DFT results

[DFT-r2SCAN] (100) tetragonal SrAuSi3 surface (space group I4mm), 8.8 Å film (remark: doubtful): density of states within about 0.2 eV of the Fermi level = 0.263 states/eV per atom